Calculated properties

orthorhombic lanthanum indate (space group No. 62), (120) surface by r²SCAN+rVV10 => surface energy 1.53 J/m2
TiCuSi (space group No. 62), (210) surface by r²SCAN => work function 4.58 eV
KAg7Rh8S16 (space group No. 8) by r²SCAN => shear modulus 23 GPa, Young's modulus 63 GPa
Sr3Pd2P3 (space group Cmcm), (041) surface by r²SCAN => work function 3.04 eV
MgAu2In2 (space group No. 59), (012) surface by r²SCAN => work function 3.90 eV
Ag2CuSbTe4 (space group No. 121), (211) surface by r²SCAN+rVV10 => surface energy 0.35 J/m2
ThWSi2 (space group No. 62), (011) surface by DFT-LDA => surface energy 1.95 J/m2
Tm2GeO5 (space group No. 62) by HSE (remark: 4f levels left out) => calculated least direct gap 5.74 eV
Ta2Se (space group No. 164) by vdW-DF-cx => magnetic moment 0.00 μB/atom
Sc3TlB (space group No. 221) by GGA-PBEsol => formation energy -0.39 eV/atom
half-Heusler MgCuBi, (110) surface by GGA-PBEsol => work function 4.02 eV
CeMoN2 (space group Pnma) by r²SCAN => calculated band gap 0.00 eV
gamma-tristrontium tungstate, (010) surface by r²SCAN => surface energy 0.93 J/m2
Ni8Ge (space group No. 139) by r²SCAN => largest atomic moment 0.63 μB, magnetisation 0.50 T, size of the spin polarisation at Fermi level 51 %, lead of parallel spins over the best other order 25 meV per magnetic atom
CsNdCdTe3 (space group No. 63) by r²SCAN+rVV10 => bulk modulus 21 GPa
La3ThN4 (space group No. 221) by r²SCAN => magnetic moment 0.00 μB/atom